Simulation summary

compound, symmetry, case, functional, result
BiSF, -, "sulfur-site oxygen in a sheet, doped with 25% oxygen", LAK, theoretical widest band gap in the vicinity of the Fermi level 2.125 eV; theoretical occupied-unoccupied gap 2.125 eV
tetragonal Mg₂SnSiP₄, I4̄, -, PBEsol, hole eff. mass (directional harmonic avg.) 0.425 m0; VRH shear modulus G 28.86 GPa; polycrystalline Young's modulus (Hill) 75.79 GPa; elastic stiffness c11 99.75 GPa; elastic stiffness c12 51.15 GPa